Computed values

- 4H-SiC [P63mc], Cl on C's site next to P on Si's site, 4H polytype, charge -1, spin 1/2, on the hexagonal site of C and the quasi-cubic site of Si, about C1 symmetry, nucleus: Cl with 2 Si at 2.11 to 2.41 Å, part of the defect, 2.41 Å from the atom with the most spin: HSE06 (remark: the isotropic part lacks core polarization; in a test radical the isotropic part was over 25% off the all-electron value) ³⁵Cl A-tensor eigenvalue with the smallest absolute value 25.4 MHz, intermediate-magnitude principal value of the ³⁵Cl hyperfine tensor 25.6 MHz, largest-magnitude principal component of A(³⁵Cl) 34.8 MHz